DFT results

Within HSE06 hybrid DFT, LiCu3HfTe4 [P-43m] is found to have a calculated smallest direct gap of 2.62 eV.

SrPdF4 [I4/mcm] was studied in HSE06 hybrid DFT, where its calculated smallest direct gap equals 3.61 eV.